crystal  space group  case  measured  method  remark  result
Ta2VN3  P-6  +1.6% uniaxial strain along [1-100], other dimensions held  -  PBEsol  -  mean NN distance 2.053 angstrom; shortest Ta nearest-neighbour distance 2.021 angstrom; distance from Ta to its farthest first-shell neighbor 2.142 angstrom
Pb2BiTaO6  Amm2  strained +3.38% in shear between [001] and [100]  -  HSE06  -  calculated direct band gap 2.857 eV
RuCuGa6  P-6m2  -  -  PBEsol  doubtful  density of electronic states g(E) within roughly 0.2 eV on either side of the Fermi level 0.400 states/eV per atom
ordered Mg2Si0.5Ge0.5  R-3m  -  -  GW (G0W0@PBE)  -  calculated energy band gap 0.54 eV
zinc aluminate spinel  -  (001)-plane biaxial strain: -1.5%  unstrained ZnAl2O4 (gahnite, Fd-3m): refractive index 1.82 (single crystal, at 589 nm)  PBE  -  lowest zone-center optical phonon frequency (negative if imaginary) 185.4 cm^-1; average ε∞ 3.437; mean long-wavelength refractive index 1.854; signed birefringence (nε − nω) 0.013
smithsonite (zinc carbonate)  R-3c  -  -  WC  -  calculated energy band gap 3.64 eV
YScAl2N4  R-3m  -  -  PBEsol  -  lowest zone-center optical phonon frequency (negative if imaginary) 110.2 cm^-1
SnSi5  P3m1  -1% biaxial strain in the (0001) plane  -  mBJ  -  calculated direct band gap 0.928 eV
SnPtTe4  P2/m  uniaxial [010] strain of +2%, laterally clamped  -  PBE+D3(BJ)  -  mean NN distance 2.782 angstrom; shortest Sn nearest-neighbour distance 2.968 angstrom; distance from Sn to its farthest first-shell neighbor 3.014 angstrom
ordered PbS0.5Se0.5  R-3m  -  -  optB88-vdW  -  formation enthalpy -0.73 eV atom⁻¹
ordered Sn0.5Ge0.25Si0.25  C2/m  (100)-plane biaxial strain: +4.5%  -  PET-MAD-S 1.6 (machine-learned potential)  -  average volume per atom 29.6 Å³/atom
Au3In4Sn  P4mm  -  -  PBE+D3  -  calculated energy band gap 0.00 eV
BiMn2AsO6  R3  at the lattice parameters of BiMn2SbO6  -  PBE  -  mean NN distance 1.944 angstrom; average of the 3 shortest interatomic distances from the As site 1.887 angstrom
SbPbS2  P63/mmc  -  -  PBE  doubtful: it includes the strain energy of another functional's geometry  formation enthalpy -0.05 eV atom⁻¹
ordered K0.25Cs0.75Br0.25I0.25Cl0.5  P4/mmm  strained +3% in shear between [001] and [100]  -  PET-OMat-S (machine-learned potential)  -  total energy per atom referenced to zero strain 0.474 meV per atom; shear stress 0.109 GPa
Bi4S3Te3  P2/m  -  -  PBE+D3(BJ)  -  compression modulus 35 GPa
palladium(II) selenide (PdSe)  P42/m  -  -  PBEsol  -  density of electronic states g(E) within roughly 0.4 eV on either side of the Fermi level 0.259 states/eV per atom
Ba2ScVN4  P4mm  (100)-plane biaxial strain: -1.2%  -  PBE  -  unit cell dimension c 8.209 angstrom; crystal density 5.386 g/cc; mean NN distance 2.161 angstrom; shortest Ba nearest-neighbour distance 2.834 angstrom; distance from Ba to its farthest first-shell neighbor 3.413 angstrom; ε⊥ (normal to the (100) plane) 1.293 %
MgGeZnO3  P3m1  at the lattice parameters of MgCdZnO3  -  PBE  -  electron effective mass m* 0.48 m_0
Al3PAs2  P3m1  +1% biaxial strain in the (0001) plane, other dimensions held  -  PBEsol  without LO-TO splitting  ω_max(Γ) 419 cm^-1
TiV2  Fd-3m  -  -  optB88-vdW  -  density of electronic states g(E) within roughly 0.2 eV on either side of the Fermi level 2.546 states/eV per atom
AgFeP  P-62m  -  -  PET-OMat-S (machine-learned potential)  without LO-TO splitting  ω_max(Γ) 306 cm^-1
Na2La2Ti3O10  I4/mmm  -  band gap 3.5 eV (powder)  B3LYP  -  calculated energy band gap 3.97 eV
PbMg3S2Se2  Cmmm  -  -  LDA (VWN)  -  calculated direct band gap 1.995 eV